Simulation summary

* Ca2BaLi4Si2N6 in C2/m, (201) face: r²SCAN specific surface energy 0.6 J/m^2
* PtFe in I41/amd, (213) face: r²SCAN specific surface energy 1.9 J/m^2
* orthorhombic ZnSiN2 in Pna21, (120) surface: r2SCAN+rVV10 specific surface energy 2.5 J/m^2
* Al4Si4C7 in R-3m, (0001) face: r²SCAN specific surface energy 1.1 J/m^2
* NiN2O6 in I41/a, (101) face: r2SCAN+U specific surface energy 0.1 J/m^2
* hcp Xe in P63/mmc, (10-12) surface: r2SCAN+rVV10 specific surface energy 0.1 J/m^2
* Hf3In4O12 in P-1, (20-1) face: r²SCAN specific surface energy 1.1 J/m^2
* pyrochlore Sn2Lu2O7, (211) face: r²SCAN (remark: may be polar) specific surface energy 1.9 J/m^2